Computed values

Within r2SCAN, the Mg-Ag-In compound Mg₃Ag₃In₂ in Pmmn is found to have an avg. Bader vol. (Mg) of 7.0 Å³, an avg. Bader vol. (Ag) of 26.7 Å³ and an avg. Bader vol. (In) of 27.2 Å³.
C22H28CoN2O10 in P-1 was studied in r2SCAN+rVV10, where its avg. Bader vol. (N) equals 13.2 Å³, its avg. Bader vol. (H) equals 4.9 Å³, its avg. Bader vol. (Co) equals 9.5 Å³, its avg. Bader vol. (C) equals 10.0 Å³ and its avg. Bader vol. (O) equals 16.7 Å³.
Within r2SCAN, the Gd-Ir-Be compound Gd₂Ir₂Be in Immm is found to have an avg. Bader vol. (Gd) of 17.4 Å³, an avg. Bader vol. (Ir) of 28.6 Å³ and an avg. Bader vol. (Be) of 3.3 Å³.
the Sr-Rh-Ga compound SrRh₃Ga₂ in P6/mmm was studied in r2SCAN, where its avg. Bader vol. (Sr) equals 17.9 Å³, its avg. Bader vol. (Rh) equals 20.4 Å³ and its avg. Bader vol. (Ga) equals 13.4 Å³.